r2SCAN gives Y<sub>5</sub>Sn<sub>3</sub> in contact with SiGe (001) an interfacial energy γ of -0.23 J/m².
r2SCAN predicts that aluminum contact on germanium, Al(001) on Ge(001), with interstitial fluorine at the interface (1.55 x 10^14 cm^-2) (remark: another sort of site lies lower; a lone dopant may differ; an idealized interface; this method failed its lab check) has a ΔE (interstitial in Ge bulk minus main interface site) of 1.72 eV, an energy of an interstitial at the interface relative to the main interface site of 0.00 eV, an interfacial substitutional (Al site) energy offset from the main interface site of -0.11 eV, a ΔE (interstitial in Al bulk minus main interface site) of 1.02 eV and a ΔE vs. main interface site (Al site, Al interior) of 0.81 eV.
r2SCAN+rVV10 predicts that Nb<sub>2</sub>O<sub>5</sub> (100) on a Ru (0001) substrate (remark: carriers leaked into the film; this method missed its lab check) has a high-frequency relative permittivity ε<sub>∞</sub> of the film normal to the interface of 5.84.
r2SCAN predicts that LuSi in contact with Si (001), with interfacial As has an interfacial energy γ of 0.94 J/m².
r2SCAN+rVV10 predicts that PrMg<sub>2</sub> (111) on a MgPSe<sub>3</sub> (0001) substrate has a shortest distance across the interface of 2.47 Å and an interfacial dipole energy of -1.41 eV.
a dielectric-dependent hybrid + spin-orbit coupling predicts that BiScO3/KNbO3 on SrZr0.25Sn0.75O3(001) (remark: this method failed a lab check: barrier for electrons) has an E<sub>c</sub>(second layer) - E<sub>c</sub>(first layer) of -1.033 eV.
r2SCAN with HSE06 band edges predicts that Ni<sub>3</sub>B in contact with CdZnTe<sub>2</sub> (110) (remark: this method failed its lab check) has an n-type Schottky barrier height of 0.39 eV and a p-type Schottky barrier height of 1.08 eV.
r2SCAN+rVV10 gives ferroelectric orthorhombic ZrO<sub>2</sub> (100) on a Ni (100) substrate (remark: this method missed its lab check) a bulk-crystal DC dielectric constant of the film material in the thickness direction of 21.5 and a high-frequency relative permittivity ε<sub>∞</sub> of the film's bulk crystal along the interface normal of 4.96.
r2SCAN+rVV10 with HSE06 band edges gives the GaF<sub>3</sub> (01-12)/K<sub>2</sub>Pt (111) interface an E<sub>v</sub>(film) - E<sub>v</sub>(substrate) of -7.39 eV and an E<sub>c</sub>(film) - E<sub>c</sub>(substrate) of -1.45 eV.
HSE06 + spin-orbit coupling gives the MgS<sub>0.9375</sub>Te<sub>0.0625</sub>–ZnSe heterointerface on a (001) ZnSe substrate an E<sub>c</sub>(second layer) - E<sub>c</sub>(first layer) of -0.491 eV, an E<sub>v</sub>(first layer) - E<sub>v</sub>(second layer) of -0.816 eV, a calculated bandgap of the first layer of 3.630 eV and a calculated bandgap of the second layer of 2.323 eV.
r2SCAN+rVV10 with HSE06 band edges predicts that the CdSiAs<sub>2</sub> (110)/ScVO<sub>4</sub> (101) interface has an E<sub>v</sub>(film) - E<sub>v</sub>(substrate) of 3.12 eV and an E<sub>c</sub>(film) - E<sub>c</sub>(substrate) of 0.43 eV.
r2SCAN with HSE06 band edges gives Ni<sub>2</sub>P in contact with 6H-SiC (000-1) (remark: this method failed its lab check) an n-type Schottky barrier height of 1.48 eV and a p-type Schottky barrier height of 1.43 eV.
r2SCAN+rVV10 gives W (110) deposited on fluorite-type SrF<sub>2</sub> (111) (remark: this method failed a lab check: a work of adhesion's change between two substrates) a work of interfacial separation per unit area of 0.58 J/m², a work of adhesion W<sub>ad</sub> (at most 2γ_metal) of 0.58 J/m² and a wetting angle of 148 deg.
r2SCAN+rVV10 gives LaLuO<sub>3</sub> (001) on a Ni (110) substrate (remark: an idealized interface; this method failed its lab check) an inverse interfacial capacitance density including ionic relaxation of 0.3 m²/F and an added EOT (electronic + ionic response) of 0.1 Å.
r2SCAN+rVV10 with HSE06 band edges predicts that Pnma ScAlO3(110) on Cmc21 Si2N2O(010) has an E<sub>v</sub>(film) - E<sub>v</sub>(substrate) of -0.32 eV and an E<sub>c</sub>(film) - E<sub>c</sub>(substrate) of -0.44 eV.
r2SCAN+rVV10 with HSE06 band edges predicts that monolayer PdSe<sub>2</sub> in contact with Nb (110) (remark: the sheet didn't stay whole; this method failed a lab check: a barrier's change between two contacts, against spectra) has an n-type Schottky barrier height of 1.013 eV and a p-type Schottky barrier height of 1.232 eV.
r2SCAN+rVV10 gives TiC (100) on a Co<sub>2</sub>MnSn (100) substrate an interface separation energy of 4.50 J/m², a shortest distance across the interface of 1.86 Å and a ΔΦ (film relative to the substrate) of 0.28 eV.
r2SCAN predicts that Al(001)/Si(001) interface with Sb on the Si site (1.69 x 10^14 cm^-2) (remark: the contact is strongly strained; the reference site may not be converged; a lone dopant may differ; an idealized interface; this method failed its lab check) has an E(impurity at interface) − E(impurity in bulk Si) of -1.27 eV.
r2SCAN+rVV10 predicts that P42/ncm AuBr(001) on F-43m CdS(100) has an interface separation energy of 0.33 J/m², a shortest distance across the interface of 3.16 Å and an interfacial dipole energy of -0.64 eV.
r2SCAN+rVV10 with HSE06 band edges predicts that the GaP (110)/Si (110) interface, coincidence cell 2 (remark: this method missed its lab check) has an E<sub>v</sub>(film) - E<sub>v</sub>(substrate) of -0.42 eV and an E<sub>c</sub>(film) - E<sub>c</sub>(substrate) of 0.68 eV. Experiment gives the interface of GaP with Si a conduction band offset of 0.1 eV (in size, film, (111) face, MBE-grown Si/GaP(111) heterojunction, C-V profiling). Experiment gives the interface of Si with GaP a valence band offset of 0.8 eV (Si's edge is the higher, no intralayer).
r2SCAN+rVV10 with dielectric-dependent hybrid r2SCAN band edges gives the AlP (110)/Ga<sub>2</sub>AsP (100) [zincblende (110)] interface, coincidence cell 3 (remark: this method missed its lab check) an E<sub>v</sub>(film) - E<sub>v</sub>(substrate) of -1.03 eV and an E<sub>c</sub>(film) - E<sub>c</sub>(substrate) of -0.33 eV.
r2SCAN+rVV10 gives InGaAs<sub>2</sub> (112) [zincblende (110)] on a Pb<sub>2</sub>O<sub>3</sub> (10-1) substrate an interface separation energy of 1.49 J/m², a shortest distance across the interface of 1.81 Å and an interfacial dipole energy of -0.03 eV.
r2SCAN with HSE06 band edges gives RhPb<sub>2</sub> in contact with Si (001) (remark: this method failed its lab check) an n-type Schottky barrier height of 0.66 eV and a p-type Schottky barrier height of 0.46 eV.
r2SCAN+rVV10 gives Pt<sub>2</sub>Si (100) on a ZnSnAs<sub>2</sub> (100) substrate (remark: this method failed a lab check: work of separation) an interface separation energy of 1.66 J/m².
r2SCAN with hybrid band edges predicts that a-Ho<sub>0.7</sub>Ta<sub>0.3</sub>O<sub>1.8</sub>/GaN (remark: a learned potential made the glass; this method failed a lab check: barrier for electrons; 4f levels left out) has an electron tunneling barrier of 1.797 eV.
r2SCAN predicts that ZrB<sub>2</sub> in contact with Ge (001) has an interfacial energy γ of 1.77 J/m².
r2SCAN gives CoSi<sub>2</sub> in contact with AlSb (001) an interfacial energy γ of 1.55 J/m².
r2SCAN with HSE06's opening predicts that the amorphous-SiO<sub>2</sub>/mostly crystalline HfO<sub>2</sub> interface with an oxide layer of Ge and Al in a 75:25 ratio (remark: a learned potential made the glass) has a calculated slab energy gap (E<sub>c</sub> − E<sub>v</sub>) of 4.879 eV.
r2SCAN+rVV10 with HSE06 band edges gives the ZrSe<sub>2</sub>/HfSe<sub>2</sub> vdW heterojunction (remark: this method failed a lab check: barrier for holes) an E<sub>v</sub>(bottom layer) - E<sub>v</sub>(top layer) of 0.097 eV.
r2SCAN with hybrid band edges predicts that a-Ba<sub>0.8</sub>Ga<sub>0.2</sub>O<sub>0.94</sub>N<sub>0.1</sub>/GaN (remark: a learned potential made the glass) has a hole tunneling barrier of -0.456 eV.
r2SCAN+rVV10 gives Fm-3m Co(100) on R-3c AlF3(01-12) (remark: this method failed a lab check: work of separation) an interface separation energy of 0.47 J/m².
r2SCAN+rVV10 predicts that CoGa<sub>3</sub> (111) on a ZrB<sub>2</sub> (10-11) substrate has an interface separation energy of 2.83 J/m², a shortest distance across the interface of 2.03 Å and a ΔΦ (film relative to the substrate) of 0.52 eV.